[r²SCAN] ScTe (P-6m2, hexagonal): magnetic moment = 0.43 μB per atom
[HSE] PbTi₃O₇ (P2₁/m, monoclinic): volume = 14.6 Å³/atom